Computed values

LiPb2Cl5 (P1) was studied in PBEsol, where its cell parameter a equals 5.637 Å, its b-axis length equals 6.676 Å, its unit cell dimension c equals 7.321 Å, its mass per unit volume equals 4.325 g/cm3, its average distance from each atom to its closest neighbor equals 2.585 Å and its average bond length from Pb to its 6 closest atoms equals 2.871 Å.

Hf4RhAu (P4/mmm) was studied in HISS, where its DOS near EF (about ±0.4 eV) equals 0.394 states/eV per atom.

Within WC, I-site Te in SrHOI (P6_3mc) (1 in 8) (remark: doubtful: the moment doesn't fit the electron count, so bands are partly filled on this k-mesh) is found to have a total spin magnetic moment of the cell of 0.778 μ_B and a maximum site-projected spin moment of 0.246 μ_B.

Ti-site Ta (site 2 of 2) in InTi4C2P (P-6m2) (1 in 16) was studied in HISS, where its DOS near EF (about ±0.4 eV) equals 0.300 states/eV per atom.

Within PET-OMAD-S+D3(BJ) (machine-learned potential), a sheet of Bi5SbS3Te6 (Cm) (1 layer) is found to have a formation energy per atom of -0.14 eV atom⁻¹.

Within HSE06, Sn-site Sb (next to 11 Ag and 1 Sn) in Sn3Ag8 (C2/m) (1 in 9) is found to have a DOS near EF (about ±0.4 eV) of 0.261 states/eV per atom.

The (110) surface of Au2AgAl (P4/mmm) (8.7 Å film) was studied in r²SCAN+D3(BJ), where its vacuum work function equals 4.64 eV.

CuAgHf2 (P4mm) was studied in r2SCAN, where its DOS near EF (about ±0.4 eV) equals 0.489 states/eV per atom.

Within PET-OMat-S (machine-learned potential), Ge-site Al (site 1 of 2) in Hf3Ge3N8 (C2) (1 in 6) is found to have a substitution energy E_sub of -1.81 eV.

Within r²SCAN+rVV10, a neutral Nb-on-Mn antisite in Mn4NbZr (F-43m) (24-atom cell) is found to have a DOS near EF (about ±0.4 eV) of 0.801 states/eV per atom, a spin polarisation in the vicinity of the Fermi level of 26.92 %, a total spin magnetic moment of the cell of 20.35 μ_B and a maximum site-projected spin moment of 2.130 μ_B.

Within HSE06+D3, a sheet of Sn3TiS7Se (Pm) (2 layers) is found to have an average distance from each atom to its closest neighbor of 2.514 Å, a thickness d from the bottommost to the topmost atom of 9.207 Å and an average spacing between adjacent layers of 6.144 Å.

Within optB86b-vdW, P-site Si in PH4I (P4/nmm) (1 in 8) (remark: doubtful: the moment doesn't fit the electron count, so bands are partly filled on this k-mesh) is found to have a total spin magnetic moment of the cell of 0.752 μ_B and a maximum site-projected spin moment of 0.055 μ_B.

Within MACE-MPA-0 (machine-learned potential), Ti6SiC2 (P-6) is found to have an isotropic aggregate VS of 3.259 km s⁻¹ and a Debye temperature from elastic wave velocities of 467.9 K.

Within PET-OMat-S (machine-learned potential), a neutral Sr-site vacancy in Pt6Sr2BP (R-3m) (30-atom cell, from the pure elements) is found to have an energy of formation of 3.60 eV.

Within PBEsol, a neutral Sn-on-Cu antisite in a sheet of SnCu2Br6 (36-atom cell) (remark: doubtful) is found to have a vacuum work function of 5.29 eV.

Within MACE-MPA-0 (machine-learned potential), Ga2In2Ca4PN3 (I4mm) is found to have an isotropic aggregate VS of 2.476 km s⁻¹ and a Debye temperature from elastic wave velocities of 306.5 K.